formula	system	functional	remark	result
the gas-phase reaction PMe3 + HF → PMe2F + CH4	-	CCSD(T)//PBE0-D3(BJ)	-	ΔH_rxn at 298 K -60.0 kJ mol⁻¹
the gas-phase reaction Al(EtCp)(CH3)2 → AlH(CH3)2 + cyclo[C(CHCH3)CHCHCHCH]	-	ωB97M-V//PBE0-D3(BJ) in PySCF	this method missed its lab check	ΔrH(298 K) 185.9 kJ mol⁻¹
protolytic elimination of HCl from SiH₂Cl₂ + N₂H₄ to form SiH₂ClNHNH₂ in the gas phase	-	PBE0-D3(BJ)//ωB97X-D3(BJ)	-	ΔrH(298 K) 27.9 kJ mol⁻¹
gas-phase reaction MoCl5 + Si(NH2)3 → MoCl4 + SiCl(NH2)3	second reactant: a molecular model of a K centre, which is a threefold Si with an unpaired electron; surface modeled: silicon nitride	CCSD(T)//ωB97X-D3(BJ)	not checked against measurements; the pair has a much lower bound form, so the molecule may stay on the site instead	ΔrH(298 K) -324.5 kJ mol⁻¹
gas-phase reaction Pt(MeCp)(CH3)3 → Pt(CH3)2 + cyclo[C(CH3)CH(CH3)CHCHCH]	-	r²SCAN+rVV10//PBE0-D3(BJ)	not checked against measurements	ΔrH(298 K) 154.4 kJ mol⁻¹
gas-phase reaction B(OiPr)3 → BH(OiPr)2 + Me2CO	-	CCSD(T)//PBE0-D3(BJ)	not checked against measurements	ΔH_rxn at 298 K 176.4 kJ mol⁻¹
the gas-phase reaction Al(N(CH3)2)2(CH3O) → AlH(N(CH3)2)2 + HCHO	-	optB88-vdW//PBE0-D3(BJ)	not checked against measurements	ΔrH(298 K) 195.8 kJ mol⁻¹
NbI₅ + CH₃ → NbI₄ + CH₃I (abstraction, gas phase)	-	ωB97M-V//ωB97X-D3(BJ)	this method missed its lab check on transition metals' reaction enthalpies	ΔrH(298 K) -139.0 kJ mol⁻¹; molar Gibbs energy change on reaction at 100 °C and a pressure of 1 bar -145.8 kJ mol⁻¹; molar Gibbs energy change on reaction at 200 °C and a pressure of 1 bar -147.5 kJ mol⁻¹; molar Gibbs energy change on reaction at 300 °C and a pressure of 1 bar -148.9 kJ mol⁻¹; molar Gibbs energy change on reaction at 400 °C and a pressure of 1 bar -150.2 kJ mol⁻¹
the gas-phase reaction SnH3(iPr) → SnH4 + propene	-	ωB97M-V//PBE0-D3(BJ)	not checked against measurements	ΔH_rxn at 298 K 88.8 kJ mol⁻¹; Gibbs free energy of reaction at 298 K and 1 bar 47 kJ mol⁻¹; Gibbs free energy of reaction at 500 K and 1 bar 18 kJ mol⁻¹; Gibbs free energy of reaction at 700 K and 1 bar -10 kJ mol⁻¹
abstraction BBr₃(g) + H(g) → BBr₂(g) + HBr(g)	-	PBE0-D3(BJ)//ωB97X-D3(BJ)	-	ΔrH(298 K) 52.6 kJ mol⁻¹
the gas-phase reaction SiMe3(NEt2) + HF → SiMe2F(NEt2) + CH4	-	r²SCAN-D4//PBE0-D3(BJ)	-	ΔH_rxn at 298 K -168.2 kJ mol⁻¹
gas-phase silylation reaction Ni(CH₂CHCH₂)₂ + Si₂H₆ → Ni(CH₂CHCH₂)(SiH₃) + SiH₃CH₂CHCH₂	-	ωB97M-V//ωB97X-D3(BJ)	not checked against measurements	ΔrH(298 K) 90.9 kJ mol⁻¹; molar Gibbs energy change on reaction at 100 °C and a pressure of 1 bar 70.6 kJ mol⁻¹; molar Gibbs energy change on reaction at 200 °C and a pressure of 1 bar 65.7 kJ mol⁻¹; molar Gibbs energy change on reaction at 300 °C and a pressure of 1 bar 61.0 kJ mol⁻¹; molar Gibbs energy change on reaction at 400 °C and a pressure of 1 bar 56.4 kJ mol⁻¹
gas-phase reaction AlMe2Cl + H2O → AlMeCl(OH) + CH4	-	r²SCAN-D4//PBE0-D3(BJ)	not checked against measurements	ΔH_rxn at 298 K -142.3 kJ mol⁻¹
the gas-phase reaction SeMe2 + NH3 → SeMe(NH2) + CH4	-	PBE0-D3(BJ)	not checked against measurements	ΔH_rxn at 298 K 30.6 kJ mol⁻¹; reaction entropy change at 298 K, 1 bar -5 J/(mol K)
gas-phase reaction RuCp(dmpd) + H2 → Ru(dmpd)H + CpH	dmpd: 2,4-dimethylpentadienyl	ωB97M-V//PBE0-D3(BJ)	not checked against measurements	ΔH_rxn at 298 K 294.2 kJ mol⁻¹; Gibbs free energy of reaction at 298 K and 1 bar 273 kJ mol⁻¹; Gibbs free energy of reaction at 500 K and 1 bar 259 kJ mol⁻¹; Gibbs free energy of reaction at 700 K and 1 bar 245 kJ mol⁻¹
gas-phase protolysis RuCp2 + HCl → RuCpCl + CpH	-	ωB97M-V//ωB97X-D3(BJ)	this method missed its lab check on transition metals' reaction enthalpies	ΔrH(298 K) 196.3 kJ mol⁻¹; molar Gibbs energy change on reaction at 100 °C and a pressure of 1 bar 164.4 kJ mol⁻¹; molar Gibbs energy change on reaction at 200 °C and a pressure of 1 bar 156.4 kJ mol⁻¹; molar Gibbs energy change on reaction at 300 °C and a pressure of 1 bar 148.7 kJ mol⁻¹; molar Gibbs energy change on reaction at 400 °C and a pressure of 1 bar 141.1 kJ mol⁻¹
gas-phase reaction Rh(C2H4)2(acac) → Rh(C2H4)(acac) + C2H4	acac: acetylacetonate	optB88-vdW//PBE0-D3(BJ)	not checked against measurements	ΔrH(298 K) 176.0 kJ mol⁻¹
gas-phase reaction Ni(acac)2 + H2 → NiH(acac) + Hacac	acac: acetylacetonato	r²SCAN-D4//PBE0-D3(BJ)	not checked against measurements; a ground state's spin is unsure; the program warned about an electronic state	ΔH_rxn at 298 K 182.8 kJ mol⁻¹
gas-phase reaction In(iPr-amd)3 + H2O → In(OH)(iPr-amd)2 + HiPr-amd	iPr-amd: N,N'-diisopropylacetamidinato	r²SCAN-D4//PBE0-D3(BJ)	not checked against measurements	ΔH_rxn at 298 K 41.8 kJ mol⁻¹
the gas-phase silylation TiBr4 + Si2H6 → Ti(SiH3)Br3 + SiH3Br	-	ωB97M-V//ωB97X-D3(BJ)	not checked against measurements	ΔrH(298 K) 55.3 kJ mol⁻¹; molar Gibbs energy change on reaction at 100 °C and a pressure of 1 bar 48.7 kJ mol⁻¹; molar Gibbs energy change on reaction at 200 °C and a pressure of 1 bar 47.2 kJ mol⁻¹; molar Gibbs energy change on reaction at 300 °C and a pressure of 1 bar 45.7 kJ mol⁻¹; molar Gibbs energy change on reaction at 400 °C and a pressure of 1 bar 44.3 kJ mol⁻¹
the gas-phase reaction Ta(CH3O)5 → Ta(CH3O)4 + CH3O	-	RPBE//PBE0-D3(BJ)	not checked against measurements	ΔrH(298 K) 361.1 kJ mol⁻¹
gas-phase reaction HfI4 + Si(OSiH3)3 → HfI3 + SiI(OSiH3)3	second reactant: a molecular model of an E′ centre, which is a threefold Si with an unpaired electron; surface modeled: silica	CCSD(T)//ωB97X-D3(BJ)	not checked against measurements; strong spin-orbit coupling is left out	ΔrH(298 K) 11.1 kJ mol⁻¹
gas-phase reaction Ru(CH2CHCHCH2)(PhEt) → Ru(PhEt) + CH2CHCHCH2	PhEt: ethylbenzene	ωB97M(2)//PBE0-D3(BJ)	not checked against measurements; far from the other functionals	ΔrH(298 K) 400.3 kJ mol⁻¹
vapor-phase conversion of MoI₄ into MoH(NH₂)I₄ via NH₃ oxidative addition	-	CCSD(T)//ωB97X-D3(BJ)	the same calculation in ωB97M-V missed its lab check on transition metals' reaction enthalpies	ΔrH(298 K) 76.2 kJ mol⁻¹